| crystal | system | functional | remark | result |
|---|---|---|---|---|
| SiCl<sub>4</sub>* → SiCl<sub>3</sub>* + Cl* over Si-terminated NbSi<sub>2</sub>(10-12) in the presence of 6.5 CH<sub>3</sub> per nm² | in-plane cell area 1.53 nm² | RPBE//rev-vdW-DF2 | the surface itself rearranges; the barrier may be too high, as the path starts above the reactants' lowest state; may include a further rebuilding of the surface; the barrier may be too low, as DFT didn't follow the whole path; the reactant is unbound in this method, so this means little | forward barrier E<sub>a</sub>,fwd, referenced to the adsorbed reactant 1.95 eV |
| decomposition of surface-bound BH<sub>3</sub> to surface-bound BH<sub>2</sub> and H on Ir(211) with 14.6 coadsorbed F atoms per nm² | in-plane cell area 1.09 nm² | optB88-vdW//rev-vdW-DF2 | the same calculation in rev-vdW-DF2 missed its lab check on clean surfaces' barriers; the layer rearranges into a higher form than its reference, and a lower one may exist; the layer has a lower arrangement that the search missed; the barrier may be far too high, as the path may not begin at the reactant's lowest pose; the saddle has no imaginary mode on a rigid slab; the saddle is mainly another motion than the bond's breaking | forward barrier E<sub>a</sub>,fwd, referenced to the adsorbed reactant 0.26 eV |
| SiH<sub>3</sub>Cl* → SiH<sub>2</sub>Cl* + H* on Cl-precovered Ni/Si-terminated NiSi(111) (6.9 Cl/nm²) | in-plane cell area 1.16 nm² | r²SCAN+rVV10//rev-vdW-DF2 | the same calculation in rev-vdW-DF2 missed its lab check on clean surfaces' barriers | forward barrier E<sub>a</sub>,fwd, referenced to the adsorbed reactant 0.52 eV |
| the reaction Al(CH3)2Cl* → Al(CH3)Cl* + CH3* on Al/Sc-terminated Al3Sc(111) precovered with 8.6 CH3 per nm² | 1.16 nm² cell | optB88-vdW//rev-vdW-DF2 | the same calculation in rev-vdW-DF2 missed its lab check on clean surfaces' barriers | forward barrier E<sub>a</sub>,fwd, referenced to the adsorbed reactant 2.29 eV; apparent activation energy relative to the gas-phase reactant 1.48 eV |